Calculated properties

## CaTiO<sub>3</sub>-based perovskite alloy with 1 Na on the Ca sublattice and 1 Nb on the Ti sublattice per 8 formula units, one SQS realization, zero-stress geometry, s.g. P1, a ≤ b ≤ c in pseudocubic notation
DFT-LDA results
remark: the same calculation in r2SCAN+rVV10 missed its lab check; the perovskite cell's tilts and polarity may come from its cation order; the cell is polar, so this may be a frozen ferroelectric's response
frequency of the a-polarised soft phonon: 88 1/cm
soft-mode frequency ω<sub>s</sub> in the b direction: 65 1/cm
soft-mode frequency (E ∥ c): 127 1/cm
proportion of the ionic dielectric response along a arising from the soft phonon: 0.22
soft-mode fraction of the ionic dielectric constant along b: 0.48
proportion of the ionic dielectric response along c arising from the soft phonon: 0.19

## c-Si, Cu<sub>i</sub> defect, charge 0, spin 1/2, about Td symmetry, nucleus: Si with 4 Si at 2.35 to 2.36 Å, 4.78 Å from the atom with the most spin, mean of 4 alike
hybrid DFT (HSE06) results
remark: probably depends on the cell's size; the isotropic part lacks core polarization
smallest-magnitude principal value of the ²⁹Si hyperfine tensor: -64.4 MHz
intermediate-magnitude principal value of the ²⁹Si hyperfine tensor: -64.4 MHz
²⁹Si principal hyperfine coupling constant of largest magnitude: -70.7 MHz